## Ti₂GeO₂ (No. 59)
r2SCAN meta-GGA results
remark: the magnetic order is undecided
total magnetic moment per atom: 0.00 μB per atom

## K₄Mg₂OsTaO₆F₆ (No. 123)
r2SCAN meta-GGA results
total magnetic moment per atom: 0.00 μB per atom

## La₄Co₅Ir (No. 12)
r2SCAN meta-GGA results
total magnetic moment per atom: 0.00 μB per atom

## CdInBiTe (Cmmm)
r2SCAN+rVV10 results
total magnetic moment per atom: 0.00 μB per atom

## MgScGaO₄ (No. 74)
r2SCAN+U results
total magnetic moment per atom: 0.00 μB per atom

## AuP (Imma)
r2SCAN+rVV10 results
total magnetic moment per atom: 0.00 μB per atom

## Zr2Zn2Sn (Immm)
r2SCAN meta-GGA results
total magnetic moment per atom: 0.00 μB per atom

## Al₂Sn₂O₅ (No. 139)
r2SCAN+rVV10 results
total magnetic moment per atom: 0.00 μB per atom